Crystal; Space group; Case; Method; Cell volume per atom [Å³ per atom]
ZnSnSb2; I-42d; +1.6% uniaxial strain along [110]; PET-MAD-S 1.6 (machine-learned potential); 32
MgPbSSe; R3m; at p = 2 GPa; DFT (PBEsol); 22
Ga4IrPtSr2; Amm2; -; PET-MAD-S 1.6 (machine-learned potential); 22
Bi2P2Ti3Zr; P3m1; -; PET-OMat-S (machine-learned potential); 20
Fe2NiPd3Pt2; Amm2; -4.5% uniaxial strain parallel to [010]; DFT (PBEsol); 13
Pb3S4Zn; P4/mmm; -; PET-MAD-S 1.6 (machine-learned potential); 25
C6H5IN2; P-1; -; rVV10; 13
BiGaO6Te; P312; -; PET-OMAD-S+D3(BJ) (machine-learned potential); 13
FeTe6Ti3; R-3; -; r²SCAN+rVV10; 23
BGa2InSb4; R3m; at p = 1 GPa; DFT (r2SCAN); 27
ordered Ga0.6Al0.4As; I-4m2; -; TPSS; 23
Fe4Ni3Pd2Pt; P4mm; -; hybrid DFT (HSE06); 13
HLaS; P-6m2; -; WC; 18
Li2LuS4Y; I-4m2; -; MACE-MPA-0 (machine-learned potential); 20
ordered Si0.5Ge0.5; P4_322; -; hybrid DFT (HSE06); 21
CuLuTe2; R-3m; -; DFT (PBEsol); 25